Calculated properties

compound; system; method; remark; Ir 4f7/2 core-level binding energy (CLBE, Fermi-level reference, aligned to one measured peak) [eV]; Ir 4f7/2 chemical shift referenced to the substrate's own Ir 4f7/2 line [eV]
bare Ir(111) surface; "surface Ir atom (bonded to 9 Ir, and to Cl and Mo of the adsorbate; 0.1 Å above the adsorbate-free surface's top heavy atom) beside reacted MoOCl4 (split into Cl3MoO (on Ir) and Cl (on Ir)), 0.98 nm⁻² coverage"; PBEsol ΔSCF on r²SCAN+rVV10 geometries; "its lab check passed, but had no case like this; other products may be lower"; 60.56; -0.25